Calculated properties

| Crystal | Case | Method | Remark | Shortest pseudocubic lattice constant [Å] | Middle pseudocubic lattice constant [Å] | Longest pseudocubic lattice constant [Å] | Cell volume per formula unit [Å³] | Maximum displacement d_max from ideal sites [angstrom] |
|---|---|---|---|---|---|---|---|---|
| perovskite polymorph of PbTiO₃ | P4mm structure at its equilibrium lattice parameters | r²SCAN+rVV10 | not checked against measurements | 3.875 | 3.875 | 4.217 | 63.33 | 0.51 |